Calculated properties

According to SOGGA, a neutral Ge-on-Ni antisite (12-fold site) in Ni6Zn2Ge (space group P-62m) (27-atom cell, from the pure elements) (remark: doubtful: it includes the strain energy of another functional's geometry) has a formation energy of 0.00 eV.

According to PET-OMat-S (machine-learned potential), a neutral manganese-site vacancy (V_Mn) in tetragonal HfMnPd6 (space group P4/mmm, #123) (32-atom cell, from the pure elements) has a formation energy of 2.11 eV.

At the LDA level, a neutral selenium antisite on the germanium site (Se_Ge) (next to 1 S, 4 Se and 1 Te) in triclinic Ge6SSe2Te3 (space group P1, #1) (24-atom cell, from the pure elements) (remark: doubtful: it includes the strain energy of another functional's geometry) shows a formation energy of 1.28 eV.

At the r²SCAN level, a neutral hydrogen interstitial defect (H_i) in rhombohedral Ti4MoC4N (space group R-3m, #166) (40-atom cell, from the pure elements) shows a formation energy of 1.28 eV.

At the mBEEF level, a neutral lithium interstitial defect (Li_i) in trigonal Al3N2As (space group P3m1, #156) (36-atom cell, from the pure elements) (remark: doubtful: it includes the strain energy of another functional's geometry) shows a formation energy of 0.17 eV.

According to r²SCAN+D3(BJ), a neutral hafnium interstitial (Hf_i) in trigonal Hf3TaSe8 (space group P-3m1, #164) (36-atom cell, from the pure elements) has a formation energy of -1.62 eV.

According to r²SCAN, a neutral silicon antisite on the molybdenum site (Si_Mo) in hexagonal MoSi2C3 (space group P63mc, #186) (48-atom cell, from the pure elements) has a formation energy of -0.53 eV.

According to r²SCAN+SOC, a neutral ruthenium-site vacancy (V_Ru) in tetragonal TiRuZn (space group I4mm, #107) (27-atom cell, from the pure elements) (remark: doubtful: it includes the strain energy of another functional's geometry) has a formation energy of 2.29 eV.